DFT results

We ran r²SCAN+rVV10 on the TaNb₂C₃(101̄0) surface (space group P3̄m1, no. 164) (10.9 Å film) and found that its vacuum work function is 4.15 eV.
When the (010) surface of WMoSi4 (space group Cmmm) (11.7 Å film) is calculated with DFT-PBE, the vacuum work function is 4.45 eV.